Calculated properties

The neutral N vacancy (VN) (site 1 of 2) in Hf4CN3 in I4/mmm, No. 139 (32-site supercell, all Δμ = 0 relative to the elemental phases) was studied in PET-OMat-S (machine-learned potential), where its ΔE_f equals 3.6 eV.